According to r²SCAN+rVV10, In8As7PS32 (P-4) has a K0 of 24 GPa.
According to DFT (r2SCAN), orthorhombic CN4Nb4W (#38) has a K0 of 345 GPa.